Computed values

hexagonal Mn1 Ni2 Sb1 (P6_3/mmc)
functional: GGA-PBEsol
density: 8.682 g/cm^3
mean nearest-neighbour distance: 2.488 angstrom
lattice parameter along the a axis: 4.131 angstrom
lattice parameter c: 7.611 angstrom
mean distance d_avg of the 14 nearest atoms from the Mn site: 2.825 angstrom

tetragonal Ge2 O6 Sn1 Ti1 (P4mm)
functional: GGA-PBEsol
density: 5.271 g/cm^3
mean nearest-neighbour distance: 1.974 angstrom
lattice parameter along the a axis: 3.750 angstrom
lattice parameter c: 9.136 angstrom
mean distance between the Ge site and its first-shell neighbors: 2.679 angstrom